Computed values

Q: What does DFT-PBEsol give for Bi4Se3O4 (Amm2) (-2.4% biaxial strain in the (010) plane)?
A: The volume per atom is 18.9 Å3/atom.

Task: estimate the DFT (LDA) result for hexagonal Ba₂AgCuP₂ (P6̄m2).
Answer: theoretical electronic band gap 0.00 eV

Q: What does DFT-PBEsol give for triclinic Zn₅S₃TeSe (P1)?
A: The mean electronic dielectric constant ε∞ is 7.041 and the directionally averaged long-wavelength refractive index is 2.654.

Q: What does DFT-PBEsol give for monoclinic Cu₂Al₂S₃Te (C2) (biaxial ε∥ = +2.25%, (100) plane)?
A: The E_strain is 5.173 meV/atom and the ⟨σ∥⟩ (tension positive) is 1.810 GPa.

Task: estimate the AM05 result for tetragonal Cs₂MoOBr₅ (I4mm) (biaxial ε∥ = +1.5%, (001) plane).
Answer: volume per atom 35.1 Å3/atom

Q: What does PET-OMat-S (machine-learned potential) give for orthorhombic GaAl₂BSb₄ (Pmm2) (remark: without LO-TO splitting)?
A: The maximum zone-center phonon frequency (no LO-TO splitting) is 492 cm^-1.

Task: estimate the optB88-vdW result for cubic CoNi₃S₄ (P4̄3m).
Answer: theoretical electronic band gap 0.00 eV

Q: What does DFT (r2SCAN) give for Mo2W5 (R-3m) (on the lattice of Ta2W5)?
A: The density of electronic states g(E) within roughly 0.2 eV on either side of the Fermi level is 0.442 states/eV per atom.

Task: estimate the HSE03 result for monoclinic Sr₂Mg₂Zn₂Si₃Ge (C2) (in the Sr₂Mg₂Au₂Si₃Ge lattice).
Answer: theoretical electronic band gap 0.00 eV

Q: What does DFT (r2SCAN) give for orthorhombic Ti₂Al (Cmcm)?
A: The ΔHf is -0.33 eV per atom.

Task: estimate the DFT-PBEsol result for rhombohedral Zr₃N₂ (R3̄c).
Answer: ab-plane electron-phonon resistivity at room temperature 44.59 μΩ·cm, phonon contribution to the c-axis resistivity at room temperature 24.42 μΩ·cm, electron-phonon coupling strength λ 0.306 and electronic mean free path at room temperature 6.202 nm

Task: estimate the r2SCAN+SOC result for Zr4AuZn3 (P4/mmm).
Answer: density of electronic states g(E) within roughly 0.2 eV on either side of the Fermi level 0.628 states/eV per atom

Q: What does HSEsol give for monoclinic GePbSi₂C₃Sn (Cm)?
A: The energy of mixing ΔE_mix (reference states: GeSi₃C₃Sn and GePb₃C₃Sn, both in space group Cm) is 60.93 meV/atom.

Task: estimate the DFT (LDA) result for Pb5S3Se2 (R-3m) (-4.5% uniaxial strain along [0001]).
Answer: E_strain 8.369 meV/atom and uniaxial stress (tension positive) -2.116 GPa

Task: estimate the SCAN+rVV10 result for Sc2IrCu (Fm-3m).
Answer: density of electronic states g(E) within roughly 0.2 eV on either side of the Fermi level 0.536 states/eV per atom and Fermi-surface average of vF 5.293 10⁵ m/s

Q: What does DFT-PBEsol give for CaSr3S4 (P4/mmm)?
A: The lowest ω_opt(Γ) (< 0 if imaginary) is 62.85 cm^-1, the mean electronic dielectric constant ε∞ is 4.934, the directionally averaged long-wavelength refractive index is 2.221 and the optical birefringence (extraordinary minus ordinary) is 0.002.